| Formula | Case | Functional | Remark | Result |
|---|---|---|---|---|
| reaction Ir(MeCp)(chd)* → Ir(cyclo[C(CH2)CHCHCHCH])(chd)* + H* on Ir(111) precovered with 5.6 NH per nm² | 1.61 nm² cell, chd: 1,3-cyclohexadiene | harmonic transition-state theory on rev-vdW-DF2 | this method missed its lab check on clean surfaces' barriers; the layer has a lower arrangement that the search missed; the barrier may be too high, as the path starts above the reactants' lowest state; the search may have missed a lower arrangement of the layer; may be too fast, as any rise to the separated fragments isn't counted | log10 of the forward rate constant in s⁻¹ (200 °C) 0.8; log10 of the forward rate constant in s⁻¹ (300 °C) 2.9; log10 of the forward rate constant in s⁻¹ (400 °C) 4.3; log10 of the reaction probability per collision from the gas (300 °C, if the layer doesn't block it) -6.9 |
| *CHCHCHCHCCHC → *CCHCHCHCCHC + *H over Rh(111) | - | harmonic transition-state theory on optB88-vdW//rev-vdW-DF2 | the same calculation in rev-vdW-DF2 missed its lab check on barriers | log10 of the forward rate constant in s⁻¹ (200 °C) 8.8; log10 of the forward rate constant in s⁻¹ (300 °C) 9.6; log10 of the forward rate constant in s⁻¹ (400 °C) 10.2; log10 of the backward rate constant in s⁻¹ (300 °C, per site at unit coverages) 7.8 |
| reaction N2H4* → 2 NH2* on Mo(110) precovered with 1.1 PhEt per nm² | 1.75 nm² cell, PhEt: ethylbenzene | harmonic transition-state theory on r2SCAN+rVV10//rev-vdW-DF2 | the same calculation in rev-vdW-DF2 missed its lab check on clean surfaces' barriers | log10 of the forward rate constant in s⁻¹ (200 °C) 9.8; log10 of the forward rate constant in s⁻¹ (300 °C) 10.5; log10 of the forward rate constant in s⁻¹ (400 °C) 11.0; log10 of the backward rate constant in s⁻¹ (300 °C, per site at unit coverages) -15.9 |
| *ZnF₂ → *ZnF + *F over Ru(0001) | - | harmonic transition-state theory on optB88-vdW//rev-vdW-DF2 | the same calculation in rev-vdW-DF2 missed its lab check on barriers; no saddle was found on the path | log10 of the forward rate constant in s⁻¹ (200 °C) 11.6; log10 of the forward rate constant in s⁻¹ (300 °C) 12.1; log10 of the forward rate constant in s⁻¹ (400 °C) 12.5; log10 of the backward rate constant in s⁻¹ (300 °C, per site at unit coverages) 11.0; log10 of the reaction probability per collision from the gas (300 °C) 0.0 |
| splitting of chemisorbed SiH₃I into adsorbed SiH₃ and an iodine adatom on Si-terminated CoSi₂(111) | - | harmonic transition-state theory on RPBE//rev-vdW-DF2 | the reactant is unbound in this method, so this means little | log10 of the forward rate constant in s⁻¹ (200 °C) 4.2; log10 of the forward rate constant in s⁻¹ (300 °C) 5.6; log10 of the forward rate constant in s⁻¹ (400 °C) 6.5 |
| elementary step CH₃* + O* → CH₂* + OH* on Co(0001) | - | harmonic transition-state theory on r2SCAN+rVV10//rev-vdW-DF2 | the same calculation in rev-vdW-DF2 missed its lab check on barriers | log10 of the forward rate constant in s⁻¹ (200 °C, per site at unit coverages) 1.5; log10 of the forward rate constant in s⁻¹ (300 °C, per site at unit coverages) 3.5; log10 of the forward rate constant in s⁻¹ (400 °C, per site at unit coverages) 5.0; log10 of the backward rate constant in s⁻¹ (300 °C, per site at unit coverages) 6.6 |
| AlH(N(CH₃)₃)(ads) → AlH(ads) + N(CH₃)₃(ads) on CoAl(110) (Al/Co-terminated) | - | harmonic transition-state theory on r2SCAN+rVV10//rev-vdW-DF2 | the same calculation in rev-vdW-DF2 missed its lab check on barriers; the slab's lower magnetic state isn't used; further bonds break past the saddle | log10 of the forward rate constant in s⁻¹ (200 °C) -0.9; log10 of the forward rate constant in s⁻¹ (300 °C) 1.8; log10 of the forward rate constant in s⁻¹ (400 °C) 3.7; log10 of the backward rate constant in s⁻¹ (300 °C, per site at unit coverages) 8.7 |
| the reaction Ta(cyclo[CCHCHCHCH])* → Ta* + cyclo[CCHCHCHCH]* on Si-terminated TaSi2(10-12) | - | harmonic transition-state theory on r2SCAN+rVV10//rev-vdW-DF2 | the same calculation in rev-vdW-DF2 missed its lab check on barriers | log10 of the forward rate constant in s⁻¹ (200 °C) -22.2; log10 of the forward rate constant in s⁻¹ (300 °C) -15.9; log10 of the forward rate constant in s⁻¹ (400 °C) -11.5; log10 of the backward rate constant in s⁻¹ (300 °C, per site at unit coverages) 2.3 |
| decomposition of adsorbed CH₃F to adsorbed CH₃ and adsorbed F on the silicon-terminated (101̄1) face of hexagonal MoSi₂ | - | harmonic transition-state theory on rev-vdW-DF2 | this method missed its lab check on barriers | log10 of the forward rate constant in s⁻¹ (200 °C) 5.1; log10 of the forward rate constant in s⁻¹ (300 °C) 6.3; log10 of the forward rate constant in s⁻¹ (400 °C) 7.2; log10 of the backward rate constant in s⁻¹ (300 °C, per site at unit coverages) -10.9; log10 of the reaction probability per collision from the gas (300 °C) -5.9 |
| decomposition SiCl₂F₂* → SiClF₂* + Cl* over Si-terminated PtSi(011), indexed with b < a < c | - | harmonic transition-state theory on rev-vdW-DF2 | this method missed its lab check on barriers | log10 of the forward rate constant in s⁻¹ (200 °C) 7.2; log10 of the forward rate constant in s⁻¹ (300 °C) 8.1; log10 of the forward rate constant in s⁻¹ (400 °C) 8.7; log10 of the backward rate constant in s⁻¹ (300 °C, per site at unit coverages) -3.3; log10 of the reaction probability per collision from the gas (300 °C) -5.5 |
| the reaction Ni(iPr-amd)2* → Ni(CH3CH(CH2)NC(CH3)NCH(CH3)CH3)(iPr-amd)* + H* on Al/Ni-terminated NiAl(110) precovered with 21.9 Ni per nm² | 1.64 nm² cell, iPr-amd: N,N'-diisopropylacetamidinate | harmonic transition-state theory on RPBE//rev-vdW-DF2 | may include the slab's own magnetism; the barrier may be far too high, as the path may not begin at the reactant's lowest pose; may be too fast, as any rise to the separated fragments isn't counted | log10 of the forward rate constant in s⁻¹ (200 °C) -0.4; log10 of the forward rate constant in s⁻¹ (300 °C) 1.8; log10 of the forward rate constant in s⁻¹ (400 °C) 3.3 |
| reaction dmap* → CH3N(CH3)CH2C(CH3)O* + H* on Ni-terminated δ-Ni2Si(100) (axes b < a < c) | dmap: 1-dimethylamino-2-propoxide | harmonic transition-state theory on r2SCAN+rVV10//rev-vdW-DF2 | the same calculation in rev-vdW-DF2 missed its lab check on barriers | log10 of the forward rate constant in s⁻¹ (200 °C) 2.5; log10 of the forward rate constant in s⁻¹ (300 °C) 4.4; log10 of the forward rate constant in s⁻¹ (400 °C) 5.8; log10 of the backward rate constant in s⁻¹ (300 °C, per site at unit coverages) 7.2 |
| reaction Al(Me-amd)(CH3)* → Al(CH3)* + Me-amd* on Cu(111) | Me-amd: N,N'-dimethylacetamidinate | harmonic transition-state theory on RPBE//rev-vdW-DF2 | - | log10 of the forward rate constant in s⁻¹ (200 °C) -4.0; log10 of the forward rate constant in s⁻¹ (300 °C) -1.3; log10 of the forward rate constant in s⁻¹ (400 °C) 0.6; log10 of the backward rate constant in s⁻¹ (300 °C, per site at unit coverages) 7.9 |